{"formula": "KInO2", "sg": "#194", "case": "(11-20) slab, 6.6-Å-thick slab", "xc": "HSE06", "ionisation energy [eV]": 5.0}
{"formula": "ScAgP2Se6", "case": "isolated sheet", "xc": "PBEsol", "ionisation energy [eV]": 5.6}